First-principles data

Calculations on RbZnScF6 (Imma) with r2SCAN shifted to the HSE06 gap yield a refractive index along the a axis at 589 nm of 1.45, an index of refraction along b at a wavelength of 589 nm of 1.43 and a refractive index at 589 nm for light polarized along c of 1.44.